| formula | space group | system | functional | remark | E_vac − E_CBM [eV] |
|---|---|---|---|---|---|
| 3R-WS2 | R3m, #160 | free-standing 2D crystal, 2 monolayers | PBE+D3(BJ) | doubtful | 3.81 |